r2SCAN with a full core hole run on a-InGaZnO4 at a low density of 4.75 g/cm³, O atom (neighbours Zn at 2.05 Å (which has 4 O), In at 2.17 Å (5 O), In at 2.19 Å (3 O), In at 2.30 Å (6 O); 2.94 Å from the defect) at an O vacancy (charge 0; the missing O was bonded to 2 In and 1 Zn; nearest metals In at 1.8 Å, Zn at 2.2 Å, In at 2.5 Å, Ga at 3.3 Å and In at 3.6 Å) (remark: such values missed their lab check; a learned potential made the glass; includes a lasting rearrangement of the glass) finished: O K-edge XAS onset shift vs. the same atom in the defect-free structure = -0.28 eV, O K-edge XANES centroid shift (same atom, with defect minus without) = 0.00 eV